Calculated properties

orthorhombic ZrTi$_{7}$N$_{4}$ in Amm2, No. 38 by RPBE => electronic density of states near the Fermi level (within about 0.4 eV) 0.546 states/eV per atom
rhombohedral FeAlO$_{3}$ in R32, No. 155 by PBEsol => directional harmonic mean hole mass ⟨1/m$_{h}$*⟩⁻¹ 2.553 m0, G$_{H}$ 103.8 GPa, polycrystalline Young's modulus (Hill) 267.6 GPa, largest on-site spin moment 3.381 μ_B, Poisson's ratio (Voigt–Reuss–Hill average) 0.289
3R-TaSe$_{2}$ by r2SCAN+D3(BJ) => ΔH$_{f}$ -0.9 eV atom⁻¹
cubic Dy$_{2}$Hf$_{2}$O$_{7}$ in Fd$\bar{3}$m, No. 227 by PET-OMat-S (machine-learned potential) => volume per atom 13 A^3/atom